First-principles data

We ran PET-OMAD-S (machine-learned potential) on Cd1 Se5 Zn4 (I4̄m2) and found that its volume is 23.4 Å³ per atom.

When Au1 Bi2 Tl1 (P4/mmm) is calculated with GGA-PBEsol (remark: doubtful), the mean Fermi velocity is 7.518 10⁵ m/s.